Q: What does hybrid DFT (HSE06) give for AuNiSn (P4/nmm) (lattice parameters set to CuNiSn values)?
A: The electronic density of states near the Fermi level (within about 0.2 eV) is 0.360 states/eV per atom.

Q: What does PET-OMAD-S (machine-learned potential) give for CaZn2Al (R-3m) (remark: without LO-TO splitting)?
A: The highest optical phonon frequency at Γ is 306 cm^-1.

Task: estimate the TPSSh result for KHBr2 (R-3m) (-3.6% [1-100] uniaxial strain, lateral dimensions fixed).
Answer: calculated smallest direct gap 5.658 eV

Task: estimate the DFT (r2SCAN) result for Ta2ZnAl (Amm2).
Answer: unit cell dimension a 4.112 Å, b lattice parameter 2.980 Å, unit cell dimension c 10.59 Å, ρ_calc 11.63 g/cm3, ⟨d_NN⟩ 2.623 Å and min. Ta–1NN distance 2.751 Å

Q: What does DFT (LDA) give for Cs2RbPF6 (Fm-3m) (lattice parameters set to Cs2RbAsF6 values) (remark: without LO-TO splitting)?
A: The highest optical phonon frequency at Γ is 497 cm^-1.

Q: What does LDA (VWN) give for Cd2MnI6 (P-31m)?
A: The magnetic moment per atom is 0.56 μ_B/atom.

Task: estimate the hybrid DFT (HSE06) result for Cu6Ga2N (Fm-3m) (remark: doubtful).
Answer: electronic density of states near the Fermi level (within about 0.2 eV) 0.264 states/eV per atom

Q: What does DFT (r2SCAN) give for Zn2AlGa3O8 (R-3m)?
A: The volume per atom is 10.1 Å³/atom.